Computed values

formula  case  theory  remark  result
amorphous SiO2 surface bearing 4.1 OH groups per nm²  reaction [C6H5O3P]H* + HfCl4 → [C6H5O3P]HfCl3* + HCl at a full inhibitor layer of phenylphosphonic acid (bound by PhPO3H2 + OH* → PC6H6O3* + H2O; 3.4 per nm²), less one molecule per cell,, in-plane cell area 1.45 nm²  rev-vdW-DF2//r2SCAN+rVV10  not checked against measurements; one patch of a glass that a learned potential made; the slab has a lower form  reaction energy (from the separated reactants to the separated products) -0.92 eV
amorphous HfO2 surface bearing 6.7 OH groups per nm²  reaction O-H* + Hf(NO3)4 → O-Hf(NO3)3* + HNO3 at a full inhibitor layer of aniline (bound by aniline + OH* → C6H6N* + H2O; 4.2 per nm²), in-plane cell area 1.19 nm²  rev-vdW-DF2//r2SCAN+rVV10  not checked against measurements; a surface atom is drawn up, over an unknown barrier; one patch of a glass that a learned potential made  reaction energy (from the separated reactants to the separated products) 2.16 eV
bare (111) face of copper  reaction Hf(OiPr)4 → Hf(OiPr)3* + OiPr* (Hf(OiPr)4 = tetraisopropoxohafnium) at a full inhibitor layer of acetic acid (bound by AcOH → C2H3O2* + ½ H2; 6.7 per nm²), in-plane cell area 1.48 nm²  optB88-vdW//r2SCAN+rVV10  not checked against measurements; a product has no bond to the surface, and might desorb; a surface atom is drawn up, over an unknown barrier; the inhibitors move aside, over an unknown barrier  reaction energy (from the separated reactants to the adsorbed products) 0.03 eV
clean (100)-oriented TiN surface  reaction Y(MeCp)3 → C18H20Y* + H* (by C-H scission, on the surface's metal atoms; Y(MeCp)3 = tris(methylcyclopentadienyl)yttrium) at a full inhibitor layer of aniline (bound by aniline → C6H6N* + ½ H2; 4.5 per nm²), less one molecule per cell,, in-plane cell area 1.78 nm²  optB88-vdW//r2SCAN+rVV10  not checked against measurements; other bonds change too  reaction energy (from the separated reactants to the adsorbed products) 0.70 eV
W(110) with a (2×1) overlayer of 0.5 ML O in threefold hollow sites  reaction MoO2Cl2 → MoO2Cl* + Cl* at a full inhibitor layer of aniline (bound by aniline → C6H6N* + ½ H2; 3.5 per nm²), in-plane cell area 1.70 nm²  rev-vdW-DF2//r2SCAN+rVV10  not checked against measurements  reaction energy (from the separated reactants to the adsorbed products) 0.43 eV
a-MoO3 with 4.1 OH/nm² (Mo native oxide model)  reaction O-H* + MoO2Cl2 → O-MoO2Cl* + HCl at a full inhibitor layer of ethanol (bound by EtOH + OH* → C2H5O* + H2O; 3.4 per nm²), less one molecule per cell,, in-plane cell area 1.46 nm²  optB88-vdW//r2SCAN+rVV10  not checked against measurements; a structure isn't fully relaxed; one patch of a glass that a learned potential made  reaction energy (from the separated reactants to the separated products) -0.20 eV
bare (0001) face of cobalt  reaction Ru(PhEt)(Et-chd) → Ru(Et-chd)* + PhEt* (Ru(PhEt)(Et-chd) = (1-ethyl-1,4-cyclohexadiene)(ethylbenzene)ruthenium), in-plane cell area 1.47 nm²  rev-vdW-DF2//r2SCAN+rVV10  not checked against measurements  reaction energy (from the separated reactants to the adsorbed products) -2.40 eV
amorphous Si3N4 with 4.3 F and 4.3 NH per nm²  reaction RuCp2 → Ru(C5H5)* + C5H5* (opening one of the surface's Si-N bonds; RuCp2 = bis(cyclopentadienyl)ruthenium), 1.16 nm² cell  rev-vdW-DF2//r2SCAN+rVV10  not checked against measurements; its edge-sharing tetrahedra may be unusually reactive; one patch of a glass that a learned potential made; the slab has a lower form  reaction energy (from the separated reactants to the adsorbed products) 1.98 eV